DFT results

At the PBEsol level, lanthanum diffusion along the Σ5 (210)[001] symmetric tilt grain boundary in fcc rhodium (remark: the same calculation in r2SCAN missed its lab check) shows an activation energy for migration of the La–vacancy pair on Rh sites along [001] of 3.45 eV and an activation energy for migration of the La–vacancy pair on Rh sites along [12̄0] of 4.26 eV.